Calculations on beta-Cr2N (P-31m) (no spin) with DFT (r2SCAN) yield a density of 6.90 g/cm³, a cohesive energy of 4.17 eV/atom and a states at Fermi level of 0.96 per eV per atom. Experimentally, Cr2N (P-31m) has a density of 6.51 g/cm³ (X-ray density). Experimentally, Cr2N (hexagonal, P-31m) has a cohesive energy of 4.78 eV per atom (atomization enthalpy at 298 K, thermochemical cycle).